Task: estimate the r2SCAN+rVV10 result for an isolated Pt adatom on Cu(100) under 3% biaxial compressive strain.
Answer: closest Cu separation at the diffusion saddle point (lowest-barrier hop) 2.34 Å, transition-state height above the clean surface's topmost atom, for the lowest-barrier hop 1.82 Å, Bader charge at the saddle point of the lowest-barrier hop -0.50 e and adatom local spin magnetic moment, magnitude, by Hirshfeld analysis at the saddle of the minimum-barrier hop 0.00 Bohr magnetons